Simulation summary

Within PBEsol, the (010) surface plane of WMo$_{2}$ [Fmmm] (t$_{film}$ = 6.7 Å) is found to have a surface energy of 3.35 J/m². The (111) surface plane of α′-Ag$_{3}$In (t$_{film}$ = 7.2 Å) was studied in PBE (remark: doubtful: it includes the strain energy of another functional's geometry), where its surface energy equals 0.54 J/m². Within PBE, the (100) surface plane of PdNiSi$_{2}$ [Pmn2$_{1}$] (t$_{film}$ = 5.1 Å) (remark: doubtful: it includes the strain energy of another functional's geometry) is found to have a surface energy of 1.46 J/m². The (001) surface of RuNiSi2 [P21] (4.6 Å film) was studied in PBEsol, where its surface energy equals 2.09 J/m². Within LDA, the (001) surface plane of PbCl2-type CaF$_{2}$ (t$_{film}$ = 7.0 Å) (remark: doubtful: it includes the strain energy of another functional's geometry) is found to have a surface energy of 0.65 J/m². In the lab, CaF2 (Fm-3m) shows a surface energy of 0.45 J/m² (experimental). Within PBEsol, the (11-20) surface plane of B$_{2}$AlP$_{2}$As [P3m1] (t$_{film}$ = 7.0 Å) (remark: doubtful: it includes the strain energy of another functional's geometry) is found to have a surface energy of 1.03 J/m². The (110) surface plane of ScTaRuFe [P4mm] (t$_{film}$ = 4.4 Å) was studied in PBEsol, where its surface energy equals 2.36 J/m². The (001) surface plane of ZrSi2-type HfSi$_{2}$ (t$_{film}$ = 3.6 Å) was studied in r2SCAN (remark: doubtful: it includes the strain energy of another functional's geometry), where its surface energy equals 1.69 J/m². The (110) surface plane of OsCoSb$_{4}$ [P2/m] (t$_{film}$ = 8.5 Å) was studied in LDA, where its surface energy equals 1.16 J/m². Within LDA, the (010) surface plane of In$_{2}$GaAs$_{2}$Sb [Imm2] (t$_{film}$ = 12.9 Å) (remark: doubtful: it includes the strain energy of another functional's geometry) is found to have a surface energy of 0.68 J/m². The (10-10) surface plane of HfRhGa [P-62m] (t$_{film}$ = 12.5 Å) was studied in PBE, where its surface energy equals 1.95 J/m². The (100) surface of Ba3SrBi2 [Immm] (5.3 Å film) was studied in PBEsol, where its surface energy equals 0.52 J/m². Within PW91, the (111) surface of Cu [Fm-3m] (10.3 Å film) (remark: doubtful: it includes the strain energy of another functional's geometry) is found to have a surface energy of 1.29 J/m². As measured, Cu (Fm-3m) has a mean surface energy of 1.78 J/m². The (100) surface of TaNbRu2 [P2/m] (9.0 Å film) was studied in r2SCAN (remark: doubtful: it includes the strain energy of another functional's geometry), where its surface energy equals 2.32 J/m². The (11-20) surface plane of Ga$_{3}$PAs$_{2}$ [P3m1] (t$_{film}$ = 5.9 Å) was studied in PBE, where its surface energy equals 0.64 J/m². Within LAK, the (11-20) surface plane of MgBe$_{2}$As$_{2}$ [P-3m1] (t$_{film}$ = 15.1 Å) (remark: doubtful: it includes the strain energy of another functional's geometry) is found to have a surface energy of 0.64 J/m². Within PBEsol, the (11-20) surface plane of InAlAsSb [P3m1] (t$_{film}$ = 6.5 Å) is found to have a surface energy of 0.55 J/m². Within PBE, the (100) surface plane of stishovite (SiO$_{2}$) [P4$_{2}$/mnm] (t$_{film}$ = 8.4 Å) (remark: doubtful: it includes the strain energy of another functional's geometry) is found to have a surface energy of 0.97 J/m². As measured, SiO2 (phase not stated) has a mean surface energy of 0.287 J/m² (surface free energy in vacuo). The (001) surface of FePdSi2 [P21] (4.7 Å film) was studied in LDA (remark: doubtful: it includes the strain energy of another functional's geometry), where its surface energy equals 1.71 J/m². The (11-20) surface plane of CuPt-ordered InGaSb$_{2}$ (t$_{film}$ = 9.1 Å) was studied in MACE-MPA-0+D3(BJ) (machine-learned potential), where its surface energy equals 0.58 J/m². The (111) surface of antifluorite Rb2S [Fm-3m] (4.5 Å film) was studied in PBE+D4 (remark: doubtful: it includes the strain energy of another functional's geometry), where its surface energy equals 0.15 J/m². Within PET-OMAD-S (machine-learned potential), the (001) surface plane of rock-salt ScSe [Fm-3m] (t$_{film}$ = 10.9 Å) is found to have a surface energy of 0.44 J/m². Within PET-OMAD-S (machine-learned potential), the (110) surface plane of CuIn$_{4}$ [Ccce] (t$_{film}$ = 11.0 Å) is found to have a surface energy of 0.62 J/m². The (110) surface plane of Ba$_{2}$AgSb [Fm-3m] (t$_{film}$ = 11.6 Å) was studied in LDA (remark: doubtful: it includes the strain energy of another functional's geometry), where its surface energy equals 0.55 J/m².